Computed values

Ba4CaTiNb2O12 (R-3m) (gap: G0W0, wavelength: 193, period: 100, width: 30, height: 150) was studied in Meep, on r²SCAN with the gap of G0W0 from r²SCAN, where its wire-grid polarisation extinction ratio for 193 nm light equals 35.4 dB and its wire-grid transmission for the passed polarisation at 193 nm equals 23 %.